formula  case  theory  remark  result
gaseous Hf(Si(CH3)(OSiH3)2)(MeCp)2(CH3)  -  ωB97X-D3(BJ)  -  μ 4.48 D
gaseous Si(CH3)2(OH)2  -  ωB97X-D3(BJ)  -  μ 0.25 D
gaseous NbCl5(NMe3)  name: pentachloro(trimethylamine)niobium  ωB97M-V without VV10//ωB97X-D3(BJ)  -  dipole moment μ 4.69 D
gaseous Co(NH2)2Cl2  -  ωB97X-D3(BJ)  a ground state's spin is unsure  μ 7.32 D
gaseous RuH(PhEt)(SH)  PhEt: ethylbenzene  ωB97X-D3(BJ)  -  μ 4.52 D
gaseous Zr(C5H9N2)4 (C5H9N2 has SMILES CC(=N)C=C(C)[NH-])  from the solid, SG P21/c, 8 formula units in the primitive cell  rev-vdW-DF2  -  μ 0.00 D; Zr-N bond length (avg.) 2.300 Å
gaseous CH3Si(CH3)2SiCl2CH3  -  ωB97X-D3(BJ)  -  μ 2.84 D
gaseous Mo(N(CH3)2)F4  -  ωB97X-D3(BJ)  -  μ 4.20 D